First-principles data

Q: What does DFT-HSE06 give for Rb2CaBrClI2 [Immm] (remark: doubtful: the cell and its end members may not have kept one structure)?
A: The ΔE_mix vs. I4/mmm Rb2CaCl2I2 and I4/mmm Rb2CaBr2I2 is 0.431 meV per atom.